Simulation summary

- AgCuGaInSe4 in I-4, No. 82, Tl_In, 1 of 4 replaced: r2SCAN-L (remark: doubtful: it includes the strain energy of another functional's geometry) ΔE_sub 1.03 eV
- 4H-SZn in P63mc, No. 186, Ge_Zn (site 2 of 2), 1 of 16 replaced: SevenNet-0 (machine-learned potential) ΔE_sub 1.99 eV
- P2Se4Zr5 in C2/m, No. 12, Hf_Zr (site 1 of 3), 1 of 15 replaced: rev-vdW-DF2 (remark: doubtful: it includes the strain energy of another functional's geometry) ΔE_sub 0.47 eV
- InNi5V in P4/mmm, No. 123, Zn_Ni (10-fold site), 1 of 20 replaced: AM05 (remark: doubtful: it includes the strain energy of another functional's geometry) ΔE_sub 0.49 eV
- FeCoAs in P-62m, Ni substituting for Fe, 1 in 9: PET-OMat-S (machine-learned potential) ΔE_sub -0.22 eV
- CdGa4O7 in C2/c, Hg substituting for Ga (site 2 of 2), 1 in 8: DFT-LDA (remark: doubtful: it includes the strain energy of another functional's geometry) ΔE_sub 6.13 eV
- AsGa3In4P6 in R3m, No. 160, Ge_P (site 1 of 6), 1 of 18 replaced: r2SCAN+rVV10 ΔE_sub 1.30 eV
- InAlSb2 in R3m, Si substituting for Al (site 2 of 2), 1 in 8: DFT-LDA (remark: doubtful: it includes the strain energy of another functional's geometry) ΔE_sub 1.47 eV
- CdZn3S4 in P-4m2, Sb substituting for Zn (site 1 of 2), 1 in 12: PET-OMat-S (machine-learned potential) ΔE_sub 3.02 eV
- AgCs2NbS4 in P-1, No. 2, Pb_Ag, 1 of 4 replaced: r2SCAN+rVV10 (remark: doubtful: it includes the strain energy of another functional's geometry) ΔE_sub 1.26 eV
- CdSe3Zn2 in P3m1, No. 156, Ga_Zn (site 1 of 2), 1 of 8 replaced: r2SCAN meta-GGA ΔE_sub 1.38 eV
- Al3PtY4 in Pmm2, No. 25, Ga_Pt, 1 of 4 replaced: optB88-vdW (remark: doubtful: it includes the strain energy of another functional's geometry) ΔE_sub 1.41 eV
- famatinite Cu3SbS4 in I-42m, Pd substituting for Sb, 1 in 4: DFT (PBEsol) ΔE_sub 0.29 eV
- C4Si3Ta in P3m1, No. 156, N_C (site 3 of 4), 1 of 16 replaced: r2SCAN meta-GGA ΔE_sub -0.82 eV
- Sn2GeSi2 in P1, Al substituting for Si (site 2 of 4), 1 in 12: SevenNet-l3i5+D3(BJ) (machine-learned potential) ΔE_sub 0.09 eV
- Bi2O6W in Aea2, No. 41, Mo_W, 1 of 4 replaced: PET-OMAD-S (machine-learned potential) ΔE_sub 0.78 eV